Calculated properties

Crystal & System & Functional & Remark & net per-cycle Rh growth at 100 °C [atoms/nm²] & net per-cycle Rh growth at 200 °C [atoms/nm²] \\
\hline
Rh(CH2CHCH2)(CO)2/CH3CH2OH thermal ALD process for Rh on Rh(111) & doses: 10 Pa for 2 s then 100 Pa for 10 s, with 5 s purges & a mean-field microkinetic model on rev-vdW-DF2 (worse than guessing on published processes) & this model missed its lab check; the model has no sink for the precursor's carbon, so any that stays limits growth; no growth of Rh, with solid C favoured; that may be false, as this functional puts deposition too far uphill & 0.00 & 0.051 \\